Computed values

With PBEsol, we obtain for CsHgBr3 (P63/mmc) a ΔH_f of -1.14 eV per atom.

Calculations on In2NBr (R3m, No. 160) (at a pressure of 4 GPa) with MACE-MPA-0 (machine-learned potential) yield a volume per atom of 22.9 Å³ per atom.

With PET-MAD-S 1.6 (machine-learned potential), we obtain for MgCuZn (Imma, No. 74) ((001) in-plane biaxial strain of -1.6%) a volume per atom of 14.5 Å³ per atom.

With r2SCAN, we obtain for Cs2TaNbO6 (P4/mmm, No. 123) a shear modulus (VRH average) of 127.2 GPa, a polycrystalline Young's modulus (Hill) of 311.4 GPa, an elastic constant C11 of 366.2 GPa, an elastic constant C12 of 99.70 GPa and an elastic constant C13 of 99.53 GPa.